DFT results

According to r2SCAN+D3(BJ)-ATM, SiH3F2NOS in P-1 (P = 0.5 GPa) has a mean electron effective mass of 0.83 m_e.
According to r2SCAN, Na2AuGaF6 in C2/m (biaxially strained by +1% in the (100) plane, cell otherwise fixed) has a mean electron effective mass of 0.87 m_e.
At the r2SCAN level, Tl4SiGeS10 in P1 shows a mean electron effective mass of 0.26 m_e.
According to HISS+SOC, Cd3Hg2Se4Te in R3m has a mean electron effective mass of 0.06 m_e.
According to LDA, RbKC2O2 in Cmcm (under uniaxial strain of -3% in the [010] direction) has a mean electron effective mass of 0.63 m_e.
At the LDA (VWN) level, SiSe2 in P-3m1 shows a mean electron effective mass of 0.31 m_e.
At the HSE03 level, C12H32N2Se9 in C2 (remark: doubtful) shows a mean electron effective mass of 4.11 m_e.
According to mBJ, Li8WSe3O16 in P2 has a mean electron effective mass of 2.55 m_e.
At the EV93 level, InGa3Al4N8 in P3m1 (under uniaxial strain of +2.25% in the [0001] direction) shows a mean electron effective mass of 0.32 m_e.
According to r2SCAN+D3(BJ), C8H6Te2 in P21/c (remark: doubtful: the result may have an error that comes from the set-up or the analysis) has a mean electron effective mass of 3.56 m_e.
According to r2SCAN, Cu4Zn2SiGeS8 in Amm2 has a mean electron effective mass of 0.25 m_e.
According to TASK, GaSe2 in P1 (under uniaxial strain of +2.4% in the [100] direction, other dimensions fixed) has a mean electron effective mass of 0.31 m_e.